Computed values

Formula  Space group  Case  Functional  Remark  Electron affinity [eV]  experiment
BeGeN2(0 1 0) surface  Pna2_1  14.8 Å film  PBEsol  -  3.49  -
CuSbS2(1 1 0) surface  C2/c  4.9 Å film  SOGGA  -  4.25  CuSbS2 (Pnma): electron affinity 3.43 eV (XPS)
BeCdSe2(1 0 0) surface  Pna2_1  10.1 Å film  TASK  -  2.81  -
CsGeTaS5(1 0 0) surface  P-1  13.2 Å film  SG4  -  3.68  -
ZrTaN3(1 0 0) surface  Pnma  11.4 Å film  r2SCAN  -  5.05  -
RbAu2PSe4(0 0 1) surface  I222  13.1 Å film  r²SCAN+D3(BJ)-ATM  -  3.64  -
KTiPSe5(0 0 1) surface  C2/m  13.1 Å film  HISS  -  4.20  -
stannite CuZn2InS4(1 0 0) surface  I-42m  10.8 Å film  HLE16  -  4.20  -
Sr2Cu2ZnO2Se2(1 0 0) surface  I4/mmm  8.1 Å film  r²SCAN+D3(BJ)-ATM  -  3.14  -
Si2Te  -  sheet  HISS  -  4.16  -
BaSrSbI  R3m  (11-20) surface, 4.9 Å film  MS1  -  1.90  -
AgHg2InS4(0 1 0) surface  Cm  4.1 Å film  HSEsol  -  3.77  -
Ga2AlBAs4  R3m  (11-20) surface, 5.8 Å film  LDA  -  4.58  -
VAlO3(1 0 0) surface  P2_1/m  14.7 Å film  PBEsol+U  not the ground state  4.00  -
Cd2Zn3S3Se2  Imm2  (100) surface, 6.0 Å film  HSEsol+SOC  -  3.65  -
Ca2V2O7  C2/m  (110) surface, 5.6 Å film  HISS  -  2.81  -
LiAlSe2(0 1 0) surface  Pna2_1  12.4 Å film  HSEsol  -  2.99  -
Sr2Pb(0 0 1) surface  Pnma  10.1 Å film  r2SCAN  -  2.40  -
InSiS3  P-31m  sheet, 2 layers  LDA  -  4.73  -
NaClF2(10-10) surface  R-3m  7.5 Å film  PBEsol  -  4.66  -
Li3YAs2  -  (10-10) thin film, about 11 Å thick (on the ordered crystal's own axes), with Na for the outermost Li  HSEsol  -  2.67  -
SrCuSF(1 0 0) surface  P4/nmm  13.6 Å film  PBEsol  -  2.09  -
ordered In0.5Ga0.25Al0.25Te(1 0 0) surface  C2  17.6 Å film  r2SCAN  -  4.06  -
VSe2H  -  neutral Se vacancy (Vac_Se) in a sheet, 48-atom cell  HISS  -  4.55  -